orthorhombic K2ZnP2 (Cmc21, #36) by DFT (r2SCAN) -> ρ 2.71 g/cm^3, energy relative to competing phases 58 meV per atom, cohesive energy of the solid 2.51 eV per atom
orthorhombic Ra3Bi2O6 (Cmcm, #63) by DFT (r2SCAN) -> ρ 8.83 g/cm^3, cohesive energy of the solid 4.47 eV per atom
monoclinic Cs2HgOBr2 (C2/m, #12) by r2SCAN+rVV10 -> ρ 5.42 g/cm^3, energy relative to competing phases 48 meV per atom, cohesive energy of the solid 2.83 eV per atom
rhombohedral ThOBr (R-3m, #166) by r2SCAN+rVV10 -> ρ 7.67 g/cm^3, cohesive energy of the solid 6.55 eV per atom
monoclinic MnFeF5 (Cc, #9) by r2SCAN+U -> ρ 4.09 g/cm^3, energy relative to competing phases 41 meV per atom
rhombohedral Y4Mg2Se3S5 (R3m, #160) by DFT (r2SCAN) -> ρ 3.67 g/cm^3, energy relative to competing phases 20 meV per atom
cubic Cs3La3Sb4 (I-43d, #220) by r2SCAN+rVV10 -> ρ 5.17 g/cm^3, energy relative to competing phases 463 meV per atom, cohesive energy of the solid 3.30 eV per atom
hexagonal Sc2CrGa3 (P63/mmc, #194) by DFT (r2SCAN) -> ρ 5.65 g/cm^3, energy relative to competing phases 21 meV per atom, cohesive energy of the solid 3.87 eV per atom, electronic DOS g(EF) 0.24 per eV per atom
triclinic Hf2SbO6 (P-1, #2) by DFT (r2SCAN) -> ρ 8.38 g/cm^3, energy relative to competing phases 92 meV per atom, cohesive energy of the solid 6.53 eV per atom
monoclinic GdO(OH) (P21/m, #11) by DFT (PBE) -> ρ 6.66 g/cm^3, energy relative to competing phases -24 meV per atom, cohesive energy of the solid 5.63 eV per atom
monoclinic Li2CuBr4 (C2/m, #12) by DFT (r2SCAN) -> ρ 4.07 g/cm^3, energy relative to competing phases 19 meV per atom, cohesive energy of the solid 2.93 eV per atom
trigonal BaSb2O6 (P-31m, #162) by DFT (PBE) -> ρ 5.39 g/cm^3, cohesive energy of the solid 4.75 eV per atom
hexagonal Na2Cd3Pb (P63/mmc, #194) by DFT (r2SCAN) -> ρ 6.26 g/cm^3, energy relative to competing phases 29 meV per atom, cohesive energy of the solid 1.51 eV per atom, electronic DOS g(EF) 0.33 per eV per atom
CoMnS2 (I-42d) by DFT (r2SCAN) -> ρ 3.80 g/cm^3, energy relative to competing phases 7 meV per atom, cohesive energy of the solid 4.27 eV per atom
orthorhombic K5Cu2Cl8 (Immm, #71) by r2SCAN+rVV10 -> ρ 2.26 g/cm^3, cohesive energy of the solid 3.27 eV per atom
rhombohedral NiPd2Cu (R-3m, #166) by DFT (r2SCAN) -> ρ 10.48 g/cm^3, energy relative to competing phases 52 meV per atom, cohesive energy of the solid 4.20 eV per atom, electronic DOS g(EF) 0.73 per eV per atom
monoclinic H2B4O7 (P21, #4) by DFT (r2SCAN) -> ρ 2.85 g/cm^3, energy relative to competing phases 57 meV per atom, cohesive energy of the solid 5.95 eV per atom
monoclinic MoP4 (C2/c, #15) by DFT (r2SCAN) -> ρ 4.49 g/cm^3, cohesive energy of the solid 4.23 eV per atom, electronic DOS g(EF) 0.06 per eV per atom
SmRh2Si2 (I4/mmm) by DFT (PBE) -> ρ 8.12 g/cm^3, energy relative to competing phases -85 meV per atom, electronic DOS g(EF) 0.49 per eV per atom
orthorhombic CsAlH2 (Cmcm, #63) by DFT (r2SCAN) -> ρ 2.82 g/cm^3, energy relative to competing phases 3 meV per atom, cohesive energy of the solid 2.50 eV per atom
orthorhombic RbCa2InI6 (Pmn21, #31) by r2SCAN+rVV10 -> ρ 4.26 g/cm^3, energy relative to competing phases 25 meV per atom, cohesive energy of the solid 3.21 eV per atom
monoclinic Ba3In2P4 (C2/c, #15) by DFT (PBE) -> ρ 4.61 g/cm^3, energy relative to competing phases -17 meV per atom, cohesive energy of the solid 3.53 eV per atom
orthorhombic TlBi2O4Br (Pba2, #32) by r2SCAN+rVV10 -> ρ 8.86 g/cm^3, energy relative to competing phases 197 meV per atom, cohesive energy of the solid 3.54 eV per atom
half-Heusler TiIrAs (F-43m, #216) by DFT (PBE) -> ρ 9.99 g/cm^3, energy relative to competing phases -37 meV per atom, cohesive energy of the solid 6.02 eV per atom
CsMnCr(CN)6 (F-43m) by DFT (r2SCAN) -> ρ 2.09 g/cm^3, energy relative to competing phases 244 meV per atom, cohesive energy of the solid 5.51 eV per atom
orthorhombic MnTi6TeO16 (Cmmm, #65) by r2SCAN+U -> ρ 4.69 g/cm^3
calcium ferrite-type NaV2O4 by r2SCANh -> ρ 4.52 g/cm^3
tetragonal MgPaF6 (I4/m, #87) by DFT (r2SCAN) -> ρ 4.29 g/cm^3, energy relative to competing phases 32 meV per atom, cohesive energy of the solid 5.66 eV per atom
LiRh2B2 (Fddd) by DFT (PBE) -> ρ 5.70 g/cm^3, energy relative to competing phases 136 meV per atom, cohesive energy of the solid 5.42 eV per atom, electronic DOS g(EF) 0.20 per eV per atom
BaMnO3 (P63cm) by r2SCAN+U -> ρ 5.79 g/cm^3, energy relative to competing phases -27 meV per atom; vs measured: BaMnO3 (β, hexagonal, P63/mmc): density = 6.07 g/cm³ (pycnometry)
cubic Cs2TlMoF6 (Fm-3m, #225) by DFT (r2SCAN) -> ρ 5.44 g/cm^3, energy relative to competing phases -21 meV per atom, cohesive energy of the solid 4.13 eV per atom; vs measured: density = 5.32 g/cm³ (elpasolite, powder)
trigonal TiSbTe2 (P-3m1, #164) by r2SCAN+D4 -> ρ 6.02 g/cm^3, energy relative to competing phases 30 meV per atom, electronic DOS g(EF) 0.41 per eV per atom